First-principles data

CuAgBaGeS4 (C2) / HSE06 hybrid DFT / computed band gap: 1.84 eV